Mg2GeO4 (space group Fd-3m), ion: Cu, by: interstitial, directions: 1
functional: r2SCAN (on a learned potential's structures, which DFT didn't relax again where its forces were small, with any size correction from that potential's own relaxations)
copper interstitial migration energy along the most favorable pathway: 0.209 eV

Y₂O₂(O₂) (space group C2/m), ion: Cu, by: interstitial, directions: 1
functional: r2SCAN (on a learned potential's structures, which DFT didn't relax again where its forces were small, with any size correction from that potential's own relaxations)
copper interstitial migration energy along the most favorable pathway: 1.231 eV